PET-MAD-S 1.6 (machine-learned potential) gives ScAlAs₂ (P4̄m2) a formation energy of -0.79 eV per atom. LDA gives MoP (P-6m2) a formation energy of -0.79 eV per atom. vdW-DF-C09 gives IrO₂ (P4₂/mnm) a formation energy of -1.04 eV per atom. In experiments on it, the formation enthalpy is -57.7 kcal/mol, or -0.834 eV/atom (TiO2 type, 298 K). LDA gives ScAlN₂ (R3m) (remark: doubtful: it includes the strain energy of another functional's geometry) a formation energy of -1.77 eV per atom. PET-OMAD-S (machine-learned potential) gives Heusler HfPd₂Al a formation energy of -0.83 eV per atom. r2SCAN+rVV10 gives GaAl₂NP₂ (P3m1) a formation energy of -0.60 eV per atom. PBEsol gives Cu₂Ge (P4/nmm) a formation energy of 0.02 eV per atom. PBE predicts that Li2PdH2 (I4/mmm) has a formation energy of -0.43 eV per atom. PBEsol predicts that LuNi₂Si₂ (I4/mmm) has a formation energy of -0.89 eV per atom. PBEsol gives Hf₃NbB₈ (P6/mmm) a formation energy of -1.02 eV per atom. LDA predicts that Al₃P₂As (Imm2) (remark: doubtful: it includes the strain energy of another functional's geometry) has a formation energy of -0.56 eV per atom. r2SCAN+D3(BJ) predicts that Ga3P2Sb (I-4m2) has a formation energy of -0.35 eV per atom.